LaPd2GeSb (space group Cmme), tin substituting for germanium (Sn_{Ge}), substitution level 1/6 by HSE06 -> average DOS within approximately ±0.4 eV of the Fermi level 0.339 states/eV per atom
CaMg5Zn2 (space group Immm) by r²SCAN -> average DOS within approximately ±0.4 eV of the Fermi level 0.376 states/eV per atom
Ba3Ga2Al3 (space group P6_3/mmc) by TM -> average DOS within approximately ±0.4 eV of the Fermi level 0.471 states/eV per atom
ZrTi3Pt4Si4 (space group Pm), V substituting for Ti (site 1 of 3), 1 in 6 by PBEsol -> average DOS within approximately ±0.4 eV of the Fermi level 0.464 states/eV per atom, spin polarization around the Fermi energy 6.38 %, net μ_spin per cell 0.640 μ_B, max. atomic spin moment m_s 0.697 μ_B
Cu3AgP4Se4 (space group Pm) by HSE06 -> average DOS within approximately ±0.4 eV of the Fermi level 0.080 states/eV per atom
HfZrNbN3 (space group P-6m2) by r2SCAN+SOC -> average DOS within approximately ±0.4 eV of the Fermi level 0.226 states/eV per atom
MgTa2Pd9 (space group P4/mmm), neutral nitrogen in an interstitial position (N_{i}), supercell of 24 atoms by LDA -> average DOS within approximately ±0.4 eV of the Fermi level 0.328 states/eV per atom
Np3Se4 (space group I-43d), phosphorus substituting for selenium (P_{Se}), 12.5% P-doped by r²SCAN -> average DOS within approximately ±0.4 eV of the Fermi level 0.465 states/eV per atom, spin polarization around the Fermi energy 70.29 %, net μ_spin per cell 24.96 μ_B, max. atomic spin moment m_s 4.007 μ_B